We ran PBEsol on HSE06 geometries on the point defect Pd_Si in zinc blende Si0.5Ge0.5 (an ordered alloy, charge +1, spin 1/2, about C3v symmetry, nucleus: Ge with 3 Si at 2.39 to 2.42 Å and 1 Pd at 2.45 Å, 4.06 Å from the atom with the most spin, mean of 3 alike) (remark: sensitive to the k-mesh; rough, as it's sensitive to the k-mesh; the isotropic part lacks core polarization) and found that its a_iso(⁷³Ge) is -4.62 MHz and its ⁷³Ge dipolar hyperfine constant T (A∥ = a_iso + 2T) is -1.45 MHz.